Calculated properties

## Si(100) slab with H surface coverage of 13.5 atoms per square nanometre, built from the bare p(2×2) surface with buckled dimers, removal of one surface atom as SiH4(g), 1.18 nm² surface cell
RPBE//r2SCAN+rVV10 results
remark: not checked against measurements; a rebuilt layer, which a real surface needn't reach; an upper bound
energy required for removal at the least strongly held site found, any ligands being taken from the surface: -0.32 eV

## W(CO)<sub>6</sub> on p(2×2)-O/Ru(0001), 0.25 ML O in hcp hollows, molecular adsorption, coverage 0.99 nm⁻²
r2SCAN+rVV10 results
remark: at best metastable, as a reacted form is lower in r2SCAN+rVV10
d<sub>min</sub>(W_ads-Ru_surf): 2.82 Å
d<sub>min</sub>(C_ads-Ru_surf): 2.17 Å
d<sub>min</sub>(O_ads-Ru_surf): 2.11 Å
largest C-O bond length change upon adsorption: 0.098 Å
largest W-C bond length change upon adsorption: 0.043 Å

## W in Im-3m
PBEsol results
cohesive energy of the solid: 9.14 eV/atom
experiment: cohesive energy = 849.4 kJ/mol (enthalpy of atomisation)

## (105)[010] symmetric tilt GB in C11b-structured MoSi<sub>2</sub>
PBEsol results
remark: not checked against measurements
σ<sub>GB</sub> (grain boundary energy): 1.645 J/m²

## amorphous Ga<sub>2</sub>O<sub>3</sub>, O atom (bonded to 3 Ga; to 4 Ga without the defect; 3.00 Å from the defect) at an O vacancy (charge 0; the missing O was bonded to 3 Ga; nearest metals Ga at 1.6 Å, Ga at 1.6 Å, Ga at 3.0 Å, Ga at 3.1 Å and Ga at 3.8 Å)
HSE06 on r2SCAN geometries results
remark: such values missed their lab check; a learned potential made the glass
C_Q(¹⁷O): 5.37 MHz

## zinc(II) selenide in F-43m, antiphase domain boundary on (110), with lateral offset from the ideal structure, compressive in-plane strain of 2% along both axes
r2SCAN results
remark: not checked against measurements
fault energy per unit area: 2037 mJ/m²

## monoclinic hafnium dioxide, F<sub>O</sub>-C<sub>O</sub>, defect charge +2, S = 1/2, O positions (3 × Hf, d<sub>avg</sub> = 2.08 Å) and (3 × Hf, d<sub>avg</sub> = 2.08 Å), ~C1 point symmetry
HSE06 results
total spin population on the C atoms: 0.73 electrons
total spin population on the F atoms: 0.01 electrons
total spin population on the Hf atoms: 0.07 electrons
total spin population on the O atoms: 0.19 electrons

## the gas-phase protolysis Zn(C2H5)2 + N2H4 → Zn(NH2NH)(C2H5) + C2H6
PW6B95-D3(BJ)//ωB97X-D3(BJ) results
ΔH of reaction at 298 K: -46.0 kJ/mol